Computed values

compound	case	theory	remark	result
the reaction CH3CH(CH2)NCHCNCCH2* → CH3CH(CH2)NCHCNC* + CH2* on Ni-terminated δ-Ni2Si(100) (axes b < a < c)	-	rev-vdW-DF2	not checked against measurements	reaction energy for separately adsorbed reactants and products 0.44 eV
Ru (0001), bare	reaction Ru(EtCp)2 → C14H17Ru* + H* (by C-H scission; Ru(EtCp)2 = bis(ethylcyclopentadienyl)ruthenium) at a full inhibitor layer of butanethiol (bound by BuSH → C4H9S* + ½ H2; 5.7 per nm²), less one molecule per cell,, surface cell area 1.57 nm²	optB88-vdW//r²SCAN+rVV10	not checked against measurements	ΔE_rxn (separated reactants → adsorbed products) -0.23 eV
Ti(NH2)F(a) → Ti(NH)F(a) + H(a) on TiN(100)-N/Ti	-	r²SCAN+rVV10//rev-vdW-DF2	this method puts whole depositions too far uphill	reaction energy for separately adsorbed reactants and products 0.59 eV
reaction TiCpCl3* + H* → TiCl3* + CpH* on Al-terminated Al3Ti(110)	-	rev-vdW-DF2	this method puts whole depositions too far uphill	reaction energy for separately adsorbed reactants and products -0.21 eV
glassy AlN	reaction Al-N + HBr → Al-Br + H-N of one molecule with one Al-N bond, one site picked for a low TS, d(Al–N) = 1.86 Å, CN(attacked Al) = 4 N, CN(leaving N) = 4 Al, ∠Al–N–Al = 86°, 107°, 162° to the bond	r²SCAN+rVV10	this method missed its lab check on reaction energies; a learned potential made the glass; other bonds change too; the search is unsure in glasses with a metal; the molecule falls apart with no barrier; the attacked bond doesn't fully break	energy change on reaction, starting from the free gas and the gas-free glass (negative when favoured) 0.13 eV
Cu2O(100) with a bridging OH density of 5.6 nm⁻², as a model of the native oxide on Cu	reaction C3H9OSi* + H* → C3H10OSi at a full inhibitor layer of (dimethylamino)trimethylsilane (bound by SiMe3(NMe2) + H* → SiC3H9* + C2H7N; 2.8 per nm²), surface cell area 1.43 nm²	optB88-vdW//r²SCAN+rVV10	r2SCAN+rVV10 missed its lab check on layers' densities and losses	reaction energy excluding product desorption 1.91 eV; overall reaction energy to the desorbed, non-interacting products 3.08 eV; product desorption energy 1.17 eV
surface step BHOC(CH3)(CHC(CH3)(O))* → BOC(CH3)(CHC(CH3)(O))* + H* on the Ir(111) surface	-	r²SCAN+rVV10//rev-vdW-DF2	not checked against measurements	reaction energy for separately adsorbed reactants and products -0.81 eV
reaction AlH3(N(CH3)3)* → AlH2(N(CH3)3)* + H* on Al-terminated θ-CuAl2(001)	-	rev-vdW-DF2	this method puts whole depositions too far uphill	reaction energy for separately adsorbed reactants and products 0.32 eV
decomposition of adsorbed Mo(OH)Cl3 to adsorbed MoCl3 and adsorbed OH on the Mo(110) surface	-	rev-vdW-DF2	this method puts whole depositions too far uphill	reaction energy for separately adsorbed reactants and products 0.41 eV
the reaction SiF3CH3* → CH3* + SiF3* on Ni/Si-terminated NiSi(111)	-	r²SCAN+rVV10//rev-vdW-DF2	not checked against measurements	reaction energy for separately adsorbed reactants and products -1.14 eV
reaction CH3C(CH)O* + O* → CH3C(C)O* + OH* on the Cu(111) surface	-	rev-vdW-DF2	not checked against measurements	reaction energy for separately adsorbed reactants and products 0.27 eV
CH3CH(CH3)NH2(ads) → CH3C(CH3)NH2(ads) + H(ads) on the Rh(111) surface	-	optB88-vdW//rev-vdW-DF2	not checked against measurements	reaction energy for separately adsorbed reactants and products -0.03 eV